{"formula": "TiC", "sg": "Fm-3m, cubic", "case": "Mn diffusion via vacancies, on C's site, paired with a vacancy of C", "xc": "RPBE on r2SCAN geometries", "remark": "the same calculation in r2SCAN missed its lab check; a lower path may be missing", "Q at fixed vacancy concentration [eV]": 1.20}
{"formula": "interstitial H₂ molecule in amorphous In-Ga-Zn oxide (In:Ga:Zn = 3:1:1)", "case": "Fermi level at the conduction band minimum, against H2 gas", "xc": "HISS", "remark": "a learned potential made the glass; not checked against measurements", "spread (1σ) in formation energy over sites adjacent to voids for H₂ that stays intact at charge 0 [eV]": 0.08}
{"formula": "w-AlN(0001) parallel-plate capacitor (MoSi₂(110) plates, shorted, V = 0)", "case": "8 cation planes thick, tetragonal MoSi2 strained to fit the film, abrupt single-domain model, polarized from bottom to top, with one N moved from the film's outermost layer into the electrode at the bottom interface, one per 75 Å², neutral cell", "xc": "PBEsol with a finer k-mesh on r2SCAN+rVV10 geometries", "remark": "not checked against measurements; an electrode reconstructed", "ΔE for N transfer (film → electrode) [eV]": 3.17}
{"formula": "Al₄Ca", "sg": "I4/mmm, tetragonal", "case": "stoichiometric crystal", "xc": "PBEsol + transition-state theory with r2SCAN vibrations", "remark": "the same calculation in r2SCAN missed its lab check on diffusion in compounds; a lower path may exist", "E_a of Ca net-transport diffusivity (not tracer) at 300 °C, ∥ c [eV]": 4.32, "base-10 logarithm of the net-transport diffusion coefficient of calcium along [001], as distinct from its tracer value, in cm²/s at 100 °C": -54.5, "base-10 logarithm of the net-transport diffusion coefficient of calcium along [001], as distinct from its tracer value, in cm²/s at 300 °C": -34.1, "base-10 logarithm of the net-transport diffusion coefficient of calcium along [001], as distinct from its tracer value, in cm²/s at 400 °C": -28.5}
{"formula": "gaseous TiF2(NH3)⁻", "case": "doublet, anion of: amminedifluorotitanium", "xc": "r2SCAN-D4//ωB97X-D3(BJ)", "E_elec(S = 3/2) − E_elec(S = 1/2) [eV]": 0.15}
{"formula": "the gas-phase dissociative electron attachment e⁻ + As(CF3)2 → As(CF3) + CF3⁻", "xc": "r2SCAN-D4//ωB97X-D3(BJ)", "remark": "not checked against measurements", "0 K thermochemical threshold energy [eV]": 0.87}
{"formula": "vacuum-separated Hf₀.₅Zr₀.₅O₂ (101) slab containing 7 cation layers and constructed from the monoclinic structure (space group P21/c)", "case": "Hf and Zr in alternate planes, bare", "xc": "r2SCAN+rVV10", "remark": "not checked against measurements; the k-mesh can miss a band edge", "mean IE of the two faces [eV]": 6.45, "electron affinity χ (two-surface average) [eV]": 1.96, "theoretical energy band gap (counting any surface states) [eV]": 4.49}
{"formula": "outward diffusive transport of hydrogen at the stepped (321)-oriented Mo surface", "case": "1.8 H atoms/nm², from its most stable site 2.15 to 4.3 Å deep to that up to 2.15 Å deep, no tunneling", "xc": "r2SCAN+rVV10 + harmonic transition-state theory on rescaled rev-vdW-DF2 geometries and vibrations", "log₁₀ k (T = 200 °C, k in s⁻¹)": 10.7, "log₁₀ k (T = 300 °C, k in s⁻¹)": 11.1, "log₁₀ k (T = 400 °C, k in s⁻¹)": 11.5}
{"formula": "amorphous indium gallium zinc oxide with an atomic ratio of In:Ga:Zn = 2:2:1", "case": "Ga atom (bonded to 4 O; 3.16 Å from the defect) at interstitial H (charge +1; as a hydroxyl; nearest metals Ga at 2.3 Å, Zn at 2.6 Å, Ga at 2.9 Å, In at 3.1 Å and Ga at 3.2 Å)", "xc": "r²SCAN", "remark": "such values missed their lab check; a learned potential made the glass; includes a lasting rearrangement of the glass", "⁷¹Ga QCC (C_Q) [MHz]": 19.9, "η_Q": 0.36}
{"formula": "non-crystalline SiO₂ with 4.1 surface OH groups per square nanometer", "case": "tris(acetylacetonato)iridium adsorbed on a full inhibitor layer of (dimethylamino)trimethylsilane (bound by SiMe3(NMe2) + H* → SiC3H9* + C2H7N; 2.8 per nm²), 1.45 nm² cell", "xc": "r2SCAN+rVV10", "remark": "crowded by its periodic images; one patch of a glass that a learned potential made; the slab has a lower form", "nearest-neighbour distance from the molecule's O to inhibitor H [angstrom]": 2.37, "vertical distance of the precursor's Ir above the undisturbed layer's highest heavy atom [angstrom]": 2.5, "Bader charge of the adsorbate [e]": 0.01}
{"formula": "non-crystalline Al₂O₃ with 7.2 surface OH groups per square nanometer", "case": "reaction [C5H7O2]* + AlMe2(OiPr) → Me* + [C5H7O2]AlMe(OiPr)* (AlMe2(OiPr) = isopropoxodimethylaluminium) at a full inhibitor layer of acetylacetone (enol) (bound by Hacac + OH* → C5H7O2* + H2O; 3.6 per nm²), less one molecule per cell,, 1.11 nm² cell", "xc": "r2SCAN+rVV10", "remark": "not checked against measurements; one patch of a glass that a learned potential made; the slab has a lower form", "ΔE_r for forming the adsorbed products from the non-interacting reactants [eV]": -0.92}
{"formula": "a single Al adatom at a B step (with a triangular microfacet) of Cu(111)", "xc": "transition-state theory on PBEsol with r2SCAN+rVV10's prefactor", "remark": "the same calculation in r2SCAN+rVV10 missed its lab check on barriers; the adatom is metastable, as it's lower once it enters or rearranges the surface; only a scale, as the barrier is under 3 kT", "rate constant k(25 °C) per path for terrace hops [s⁻¹]": 4.7e+11, "rate constant k(100 °C) per path for terrace hops [s⁻¹]": 6.7e+11, "rate constant k(250 °C) per path for terrace hops [s⁻¹]": 9.9e+11, "rate constant k(400 °C) per path for terrace hops [s⁻¹]": 1.2e+12}